Simulation summary

Pt in place of one Si atom in the top plane of the Co/Si-terminated CoSi(100) surface was studied in r2SCAN+rVV10 on rescaled rev-vdW-DF2 geometries (remark: the same calculation in rev-vdW-DF2 missed its lab check on pure metals; the slab may have a lower magnetic state), where its segregation energy relative to the equivalent site 4.4 Å below the surface (negative if this site is favored) equals -0.85 eV.
gaseous HfF2Cl2 (name: dichlorodifluorohafnium) was studied in PBE0-D3(BJ)//ωB97X-D3(BJ) (remark: not checked against measurements), where its vertical IP equals 11.93 eV, its ionization energy (adiabatic) equals 11.40 eV, its AEA equals 0.82 eV and its vertical photodetachment energy of the anion equals 2.37 eV.
Cd on In's site at the intrinsic stacking fault on (111) in cubic InSb (space group F-43m) (charge state -1) was studied in HSE06 on r2SCAN geometries (VASP) (remark: not checked against measurements; uncertain by about 0.005 eV from the potential step across the fault), where its dopant segregation energy at the site closest to the fault plane, taken from the side of the polar fault with the lower dopant energy, negative values meaning segregation is favored equals 0.007 eV and its dopant segregation energy at the most favorable site near the fault, taken from the side of the polar fault with the lower dopant energy, negative values meaning segregation is favored equals -0.006 eV.
Within PBEsol ΔSCF on r2SCAN+rVV10 geometries, a C atom (in C9H9O3Ru; bonded to O and Ru, and to Pt of the surface; one of 2 alike) of the adsorbed product of the step Ru(dmbd)(CO)3 → C9H9O3Ru* + H* (Ru(dmbd)(CO)3 dissociates at a C-H bond of one of the diene's methyls; dmbd = 2,3-dimethylbutadiene) on uncovered (111) face of platinum (adsorbed at an areal density of 0.94/nm²) (remark: not checked against measurements; the program warned about the relaxation's electronic state; the product may have lower forms) is found to have a C 1s core-level shift (work function of the adsorbate-free surface added) with respect to C bound to O and Ru in gaseous Ru(dmbd)(CO)₃ of -1.27 eV.
Within HSE06 on r2SCAN+rVV10 geometries, wurtzite GaN with Ca replacing Ga at the 180° domain wall on (21-30) (IDB* wall with one kink per 2.5 unit cells, moving by kink propagation, q = -1, wall area per defect 87 Å²) (remark: not checked against measurements; uncorrected for its images' field, which can attract the wall) is found to have a barrier to the wall stepping through the defect in the more favourable direction of 0.903 eV, a harder-direction activation barrier for a domain-wall step across the defect of 0.920 eV, an overall activation energy for the domain wall to cross the defect, easier direction of 1.391 eV and a largest overall uphill energy for the domain wall to get past the defect, harder of the two directions of 1.457 eV.
the Ca + Ga system (two neutral atoms in free space) (lowest electronic state obtained, classical binary collision, repulsive part of the potential only, energy in the centre-of-mass frame) was studied in scalar-relativistic Hartree-Fock (remark: not checked against measurements), where its momentum-transport cross section for collisions at 100 eV equals 3.81 Å², its momentum-transport cross section for collisions at 300 eV equals 2.14 Å², its momentum-transport cross section for collisions at 1000 eV equals 1.06 Å² and its momentum-transport cross section for collisions at 3000 eV equals 0.533 Å².
Within ωB97M-V//ωB97X-D3(BJ), the gas-phase dissociation Hf(NHMe)(OMe)3⁻ → Hf(OMe)3 + NHMe⁻ (remark: not checked against measurements; the ion is at best metastable) is found to have a 0 K dissociation energy of 3.14 eV.
Within binary-encounter-Bethe (BEB) theory on Hartree-Fock orbitals with an ωB97M-V threshold, gaseous Zn(OAc)2 (name: bis(acetato)zinc) (remark: not checked against measurements) is found to have a Maxwell-averaged electron ionisation rate coefficient ⟨σv⟩ at T_e = 2 eV of 2.1e-16 m³/s, a Maxwell-averaged electron ionisation rate coefficient ⟨σv⟩ at T_e = 3 eV of 2e-15 m³/s, a Maxwell-averaged electron ionisation rate coefficient ⟨σv⟩ at T_e = 5 eV of 1.5e-14 m³/s and a Maxwell-averaged electron ionisation rate coefficient ⟨σv⟩ at T_e = 10 eV of 8.9e-14 m³/s.